Simulation summary

Task: estimate the optB86b-vdW result for a Sb-for-Se substitution in a sheet of ordered InSe0.5S0.5 (site fraction 1/8).
Answer: net spin moment of the cell 1 μB and largest spin moment on one atom 0.173 μB

Task: estimate the PBE result for Au substituting for Cd in a sheet of CdBr2 (1 in 12).
Answer: net spin moment of the cell 1 μB and largest spin moment on one atom 0.373 μB

Task: estimate the LAK result for a neutral As-site vacancy in ordered AlSb0.5As0.5 in No. 115 (32-site supercell) (remark: doubtful).
Answer: net spin moment of the cell 1.001 μB

Q: What does B3LYP give for a Sb-for-Mo substitution in ordered Mo0.5W0.5S2 in No. 187 (site fraction 1/4) (remark: doubtful)?
A: The net spin moment of the cell is 0.500 μB and the largest spin moment on one atom is 0.115 μB.

Task: estimate the HSE06 result for a neutral W vacancy in WMoSe3Te in P3m1 (24-atom cell) (remark: doubtful: the moment doesn't fit the electron count, so bands are partly filled on this k-mesh).
Answer: net spin moment of the cell 1.5 μB and largest spin moment on one atom 0.138 μB

Task: estimate the rSCAN result for neutral Ga on the Ta site in C2 Ga1 Ta1 in No. 160 (28-site supercell) (remark: doubtful: the moment doesn't fit the electron count, so bands are partly filled on this k-mesh).
Answer: net spin moment of the cell 1.254 μB and largest spin moment on one atom 0.152 μB

Q: What does PBE give for a neutral Zr-site vacancy in ordered Zr0.25Ti0.75O2 in No. 65 (48-site supercell) (remark: doubtful: the moment doesn't fit the electron count, so bands are partly filled on this k-mesh)?
A: The net spin moment of the cell is 2.906 μB and the largest spin moment on one atom is 0.336 μB.

Q: What does vdW-DF-C09 give for a N-for-O substitution (6-fold site) in hexagonal Y2O3 in No. 164 (16.7% N-doped)?
A: The net spin moment of the cell is 1 μB and the largest spin moment on one atom is 0.781 μB.

Q: What does PBE give for a neutral Ga-site vacancy (site 4 of 5) in Al1 Ga5 N6 in No. 8 (36-site supercell)?
A: The net spin moment of the cell is 2.998 μB and the largest spin moment on one atom is 0.426 μB.

Task: estimate the PBE+D3(BJ) result for a Se-for-Cl substitution in Al1 Cl1 H6 O4 in No. 15 (site fraction 1/4).
Answer: net spin moment of the cell 1 μB and largest spin moment on one atom 0.830 μB

Q: What does SCAN give for N substituting for O (site 1 of 2) in Mg2GeO4 in P-3m1 (1 in 16)?
A: The net spin moment of the cell is 1 μB and the largest spin moment on one atom is 0.536 μB.

Task: estimate the PBE result for a neutral Al vacancy in In2GaAlN4 in I-4 (32-atom cell).
Answer: net spin moment of the cell 3 μB and largest spin moment on one atom 0.731 μB

Task: estimate the PBE result for a neutral Ce vacancy in CeAgZnAs2 in P3m1 (30-atom cell).
Answer: net spin moment of the cell 2 μB and largest spin moment on one atom 0.709 μB

Task: estimate the PBEsol result for a neutral In-site vacancy in ordered In0.5GaAl0.5O3 in No. 146 (40-site supercell).
Answer: net spin moment of the cell 2.998 μB and largest spin moment on one atom 0.269 μB

Q: What does PBE give for N substituting for O (site 3 of 4) in Ge3SiO8 in P2/m (6.25% N)?
A: The net spin moment of the cell is 1 μB.

Q: What does r2SCAN give for a neutral Zn vacancy (site 4 of 5) in Zn5S3Se2 in Cm (30-atom cell) (remark: doubtful: the moment doesn't fit the electron count, so bands are partly filled on this k-mesh)?
A: The net spin moment of the cell is 0.688 μB and the largest spin moment on one atom is 0.121 μB.